Calculated properties

compound, space group, system, method, result
calcite-type scandium borate, "R-3c, #167", -1% equibiaxial strain in (11-20), DFT-PBE, calculated direct band gap 4.175 eV
Cd3ZnSe4, Cm, -, Stillinger-Weber (force field), atomic volume 26.4 Å³/atom